Compound & Case & Theory & Remark & Result \\
\hline
Si(100)-(2×1) slab with one OH at the same end of every dimer in a row and one H at the opposite end & C atom (in C3H6O2; bonded to 3 H and C) of reacted EtCOOH (inserted into a surface Si-Si bond), coverage 0.85 per nm² & PBEsol ΔSCF on r2SCAN+rVV10 geometries & other products may be lower & core-level C 1s binding energy (from the vacuum level of the adsorbate-free surface, calibrated to one measured line) 289.29 eV \\
(101) face of alpha-cristobalite SiO2 carrying 4.9 hydroxyls per square nanometre as single silanols & C atom (in a molecule with no bond to the surface; bonded to H and 2 N; C-N 1.32 to 1.36 Å) of intact adsorbed 1,2,4-triazole, coverage 0.61 per nm² & PBEsol ΔSCF on r2SCAN+rVV10 geometries & its lab check passed, but had no case like this & core-level C 1s binding energy (from the vacuum level of the adsorbate-free surface, calibrated to one measured line) 292.52 eV \\
bare RuAl(110) & C atom (bonded to O and Co, and to 2 Ru and Al of the surface; one of 3 alike) of intact adsorbed dicobalt hexacarbonyl tert-butylacetylene, coverage 1.00 per nm² & RPBE ΔSCF on r2SCAN+rVV10 geometries & its lab check passed, but had no case like this; at best metastable, as a reacted form is lower & core-level C 1s binding energy (from the Fermi level, calibrated to one measured line) 285.30 eV \\
pristine TiN(100) & C atom (bonded to 3 C and Ru; one of 2 alike) of intact adsorbed tricarbonyl(2,3-dimethylbutadiene)ruthenium, coverage 0.86 per nm² & PBEsol ΔSCF on r2SCAN+rVV10 geometries & its lab check passed, but had no case like this; a charge-transfer final state, so the main line may lie higher & core-level C 1s binding energy (from the Fermi level, calibrated to one measured line) 285.48 eV \\
bare β-Si3N4(0001) & C atom (bonded to 3 H and Al) of intact adsorbed AlMe2Cl, coverage 0.67 per nm² & r2SCAN ΔSCF on r2SCAN+rVV10 geometries & its lab check passed, but had no case like this; the surface is metastable, as it has a lower form; at best metastable, as a reacted form is lower & core-level C 1s binding energy (from the vacuum level of the adsorbate-free surface, calibrated to one measured line) 290.13 eV \\
InGaZnO4 (amorphous, 6.9 surface OH per nm²) & C atom (bonded to 3 H and Zn; one of 2 alike) of intact adsorbed ZnMe2, coverage 0.86 per nm² & r2SCAN ΔSCF on r2SCAN+rVV10 geometries & its lab check passed, but had no case like this; one small patch, and a learned potential made the glass; the surface is metastable, as it has a lower form & core-level C 1s binding energy (from the vacuum level of the adsorbate-free surface, calibrated to one measured line) 288.07 eV \\
bare Mo(110) & C atom (bonded to H, 2 C and Ru; one of 2 alike) of intact adsorbed RuCp2, coverage 0.89 per nm² & RPBE ΔSCF on r2SCAN+rVV10 geometries & its lab check passed, but had no case like this; partly dissociated, with a bond stretched by over 18% & core-level C 1s binding energy (from the Fermi level, calibrated to one measured line) 284.18 eV \\
hydroxylated monoclinic HfO2(-111), with 2.3 terminal OH and 2.3 bridging OH per nm² & C atom (bonded to H and 2 C, and to Hf of the surface) of intact adsorbed MgCp2, coverage 0.76 per nm² & HSE06 ΔSCF on r2SCAN+rVV10 geometries & its lab check passed, but had no case like this; partly dissociated, with a bond stretched by over 18% & core-level C 1s binding energy (from the vacuum level of the adsorbate-free surface, calibrated to one measured line) 288.49 eV \\
clean (110) surface of tungsten & C atom (bonded to 2 H, C and Ru; one of 2 alike) of intact adsorbed tricarbonyl(2,3-dimethylbutadiene)ruthenium, coverage 0.88 per nm² & r2SCAN ΔSCF on r2SCAN+rVV10 geometries & its lab check passed, but had no case like this; at best metastable, as a reacted form is lower & core-level C 1s binding energy (from the Fermi level, calibrated to one measured line) 283.68 eV \\
gaseous (1,3-cyclohexadiene)(methylcyclopentadienyl)iridium (Ir(MeCp)(chd)) & C atom (bonded to 2 H and 2 C; one of 2 alike), isolated molecule & PBEsol ΔSCF on r2SCAN+rVV10 geometries & its lab check passed, but lacked some of these elements & core-level C 1s binding energy (from the vacuum level, calibrated to one measured line) 289.92 eV; core-level C 1s binding-energy shift (relative to C bonded to 4 H in gaseous CH4) -0.92 eV \\
pristine NiAl(110) & C atom (bonded to O and 2 C, and to Ni of the surface; one of 2 alike) of intact adsorbed hexafluoroacetylacetone (enol), coverage 1.08 per nm² & r2SCAN ΔSCF on r2SCAN+rVV10 geometries & its lab check passed, but had no case like this & core-level C 1s binding energy (from the Fermi level, calibrated to one measured line) 285.87 eV \\
bare C54-TiSi2(001) & C atom (bonded to 3 H and C, and to Ti of the surface) of intact adsorbed AlEt3, coverage 0.64 per nm² & PBEsol ΔSCF on r2SCAN+rVV10 geometries & its lab check passed, but had no case like this; the thin slab distorts; the surface is metastable, as it has a lower form & core-level C 1s binding energy (from the Fermi level, calibrated to one measured line) 284.89 eV \\